{"compound": "MnRhPtSn", "space_group": "I-4m2", "method": "r2SCAN meta-GGA", "average volume per atom [Å3/atom]": 15.7}